{"formula": "Cs4Mo3O20U3", "sg": "No. 1", "xc": "DFT-r2SCAN", "number of 4d electrons per molybdenum atom in filled states": 3.4, "centroid of the occupied Mo 4d PDOS (E_VBM = 0) [eV]": -3.98, "number of 2p electrons per oxygen atom in filled states": 4.6, "centroid of the occupied O 2p PDOS (E_VBM = 0) [eV]": -2.27}
{"formula": "AgNbPd2", "sg": "No. 123", "xc": "DFT-r2SCAN", "small-sphere absorption in water over the 400–700 nm range [μm²/μm³]": 15, "small-sphere absorption in water over the 700–1350 nm range [μm²/μm³]": 4.5}
{"formula": "AlCa2Si2", "sg": "No. 71", "xc": "DFT-r2SCAN", "interband contribution to ε_2 at 3 eV": 13, "interband contribution to ε_2 at 5 eV": 6.5}
{"formula": "C13H9BrN2", "sg": "No. 2", "xc": "r2SCAN+rVV10 shifted to the HSE06 gap", "calculated E_onset − E_g [eV]": 0.00, "direct absorption edge (α = 10 μm⁻¹) [eV]": 2.38, "α_direct at λ = 589 nm [per μm]": 0.00, "ideal solar cell efficiency for a 0.5 μm thick absorber with direct absorption only [%]": 16.2}
{"formula": "RbCuHfSe2S", "sg": "Cmcm", "xc": "DFT-HSE06", "calculated bandgap [eV]": 1.36}
{"formula": "Ir2MgSc2", "sg": "No. 71", "xc": "DFT-r2SCAN", "number of 3d electrons per scandium atom in filled states": 1.8, "centre of gravity of the occupied Sc 3d states with respect to the Fermi energy [eV]": -2.42, "number of 5d electrons per iridium atom in filled states": 8.3, "centre of gravity of the occupied Ir 5d states with respect to the Fermi energy [eV]": -2.71}
{"formula": "Al2Gd3", "sg": "No. 136", "xc": "DFT-r2SCAN", "plasma frequency ω_p [eV]": 1.86, "root mean square (RMS) electron velocity on the Fermi surface [×10⁵ m/s]": 2.58, "interconnect figure of merit ρλ [×10⁻¹⁶ Ω m²]": 40.0, "minimum unscreened plasma frequency [eV]": 1.62, "largest intraband plasma frequency [eV]": 2.27, "product of resistivity and electron mean free path along the most favourable axis [×10⁻¹⁶ Ω m²]": 30.5}
{"formula": "Tl2TiSb2Se6", "sg": "C2/m", "xc": "r2SCAN+rVV10", "mean Tl Bader volume [Å3]": 31.0, "mean Ti Bader volume [Å3]": 10.2, "mean Sb Bader volume [Å3]": 21.3, "mean Se Bader volume [Å3]": 31.8}
{"formula": "CsIn2Br3", "sg": "Pmc21", "xc": "r2SCAN with spin–orbit coupling", "hole-band spin splitting [meV]": 0.00, "α (VB spin splitting) [eV Å]": 0.08, "spin splitting Δ_CB [meV]": 0.00}
{"formula": "Cd4MnSe5", "sg": "No. 82", "xc": "r2SCAN+rVV10", "spacing between the uppermost valence band and the next one of like spin [eV]": 0.00}
{"formula": "Ca2Ge3MnRh4", "sg": "No. 115", "xc": "DFT-r2SCAN", "zz component of the Ca electric-field-gradient tensor in its principal axis system [×10²¹ V/m²]": 0.60, "η of the EFG at Ca": 0.27, "magnitude of e²qQ/h at the Ca site [MHz]": 0.594, "highest pure quadrupole resonance frequency of calcium [MHz]": 0.126, "zz component of the Mn electric-field-gradient tensor in its principal axis system [×10²¹ V/m²]": 1.47, "η of the EFG at Mn": 0.00}
{"formula": "CsPO2Cl2", "sg": "Pnma", "xc": "DFT-r2SCAN", "r²SCAN energy gap without spin-orbit interaction [eV]": 5.26}